Task: estimate the GGA-PBEsol result for Pb2ZrHfO6 [Pmm2] (-1% biaxial strain in the (001) plane).
Answer: electron effective mass 0.32 m_e